Computed values

| Compound | Functional | Remark | Result |
|---|---|---|---|
| WSi2 (110) with a Rh (111) overlayer, fit 2 | r2SCAN+rVV10 | - | separation work 5.34 J/m²; shortest film–substrate distance 2.53 Å; interfacial contact potential 0.959 eV |
| AlP (110) with a ZrMo2O8 (001) overlayer | r2SCAN+rVV10 | - | separation work 1.07 J/m²; shortest film–substrate distance 1.70 Å; dipole potential step across the interface 0.205 eV |
| CuGaSe2 (101) with a KrF2 (112) overlayer | r2SCAN+rVV10 | - | separation work 1.72 J/m²; shortest film–substrate distance 1.76 Å; dipole potential step across the interface 2.55 eV |
| SrTiO3 (110) with an IrO2 (100) overlayer | r2SCAN+rVV10 | this method failed a lab check: work of separation | separation work 2.39 J/m² |
| LiC (101) with a RuAl2 (111) overlayer | r2SCAN+rVV10 | - | separation work 0.954 J/m²; shortest film–substrate distance 2.07 Å; dipole potential step across the interface 1.90 eV |
| WC (10-10) with a tetragonal MoO2 (101) overlayer, fit 3 | r2SCAN+rVV10 | - | separation work 2.98 J/m²; shortest film–substrate distance 1.43 Å |
| I4/mmm TaNi2(112) on C2/m Al2O3(100) | r2SCAN+rVV10 | this method failed a lab check: work of separation | separation work 0.910 J/m² |
| GeSb2Te4 (0001) with a NbSi2 (0001) overlayer | r2SCAN+rVV10 | this method failed a lab check: work of separation | separation work 1.14 J/m² |
| SnSe (010) [Cmcm] with a hexagonal C (0001) overlayer, fit 2 | r2SCAN+rVV10 | this method failed a lab check: work of separation | separation work 0.348 J/m² |
| RbLuO2 (10-14) with a NiAl (110) overlayer, fit 3 | r2SCAN+rVV10 | this method failed a lab check: work of separation | separation work 0.816 J/m² |
| TiAlN2 (001) [rock salt (100)] with a PaAs2 (001) overlayer, fit 2 | r2SCAN+rVV10 | - | separation work 1.48 J/m²; shortest film–substrate distance 2.63 Å; interfacial contact potential 2.96 eV |
| TiN (100) with a TbTe (100) overlayer | r2SCAN+rVV10 | - | separation work 0.946 J/m²; shortest film–substrate distance 2.40 Å; interfacial contact potential 0.698 eV |
| Fm-3m Al(100) on Cmcm BaZnOS(010) | r2SCAN+rVV10 | this method failed a lab check: work of separation | separation work 0.513 J/m² |
| P-3m1 PtSe2(0001) on Fd-3m LaNi2(111) | r2SCAN+rVV10 | - | separation work 2.17 J/m²; shortest film–substrate distance 2.23 Å; interfacial contact potential 1.75 eV |
| Cmcm Sr3Sn2O7(100) on I4/mmm Ba2ZrO4(001) | r2SCAN+rVV10 | - | separation work 1.64 J/m²; shortest film–substrate distance 2.50 Å; dipole potential step across the interface 0.415 eV |
| Si (110) with a HfSe3 (001) overlayer, fit 3 | r2SCAN+rVV10 | - | separation work 1.33 J/m²; shortest film–substrate distance 2.23 Å; dipole potential step across the interface -0.126 eV |
| Cu2ZnSnS4 (100) with a TlBr (100) overlayer | r2SCAN+rVV10 | - | separation work 0.365 J/m²; shortest film–substrate distance 2.46 Å; dipole potential step across the interface -1.24 eV |
| Fm-3m ScN(100) on Pm-3m Na3OCl(100) | r2SCAN+rVV10 | - | separation work 1.48 J/m²; shortest film–substrate distance 2.19 Å; dipole potential step across the interface 1.69 eV |
| ScNiSb (110) with a NbAs (101) overlayer | r2SCAN+rVV10 | this method failed a lab check: work of separation | separation work 2.51 J/m² |
| K2O (111) with a GaSe (0001) [P63/mmc] overlayer | r2SCAN+rVV10 | - | separation work 0.281 J/m²; shortest film–substrate distance 3.29 Å; dipole potential step across the interface 1.95 eV |
| Fd-3m PrPt2(111) on P63/mmc Ru(0001) | r2SCAN+rVV10 | - | separation work 3.66 J/m²; shortest film–substrate distance 2.70 Å; interfacial contact potential -1.10 eV |
| ScF3 (100) with a Zr3Al3C5 (0001) overlayer | r2SCAN+rVV10 | this method failed a lab check: work of separation | separation work 1.11 J/m² |
| CaO (100) with a HfC (100) overlayer | r2SCAN+rVV10 | this method failed a lab check: work of separation | separation work 2.38 J/m² |
| La2Si2O7 (011) with a CaNb2O6 (110) overlayer | r2SCAN+rVV10 | - | separation work 1.23 J/m²; shortest film–substrate distance 1.95 Å; dipole potential step across the interface 2.05 eV |